compound  case  method  remark  highest overall climb for the wall to pass the defect (easier direction) [eV]  highest overall climb for the wall to pass the defect (harder direction) [eV]
a vacancy of O at the 180° domain wall on (010) in polar orthorhombic (Pca21) HfO2  with the tetragonal pattern kept and the polar layers in register, charge +2, defect at (0.25, 0.75, 0.25) of the non-polar parent's cell, 3-fold O site, one defect per 53 Å² of wall, wall moving with oxygen staying in its cation tetrahedron  r2SCAN+rVV10  not checked against measurements; the wall slides freely from some places; uncorrected for its images' field, which can attract the wall  0.856  0.876